DFT results

compound; space group; functional; V/N [Å³ per atom]
SrFeCoSi2; I-4m2; DFT-HSE06; 17
Ca1 Si2 Zn2; I4/mmm; DFT-HSE06; 18